Computed values

Calculations on Si3H8 adsorbed on Si-terminated ZrSi2(021) (axes c < a < b) with rev-vdW-DF2 (remark: a pose with a barely broken bond is lower; some starts fell apart, so it may be short-lived) yield a shortest bond from adsorbate Si to surface Zr of 3.36 Å, a shortest bond from adsorbate H to surface Zr of 2.10 Å, a longest Si-H bond length within the adsorbate of 1.53 Å and a Si-Si bond length within the adsorbate of 2.35 Å.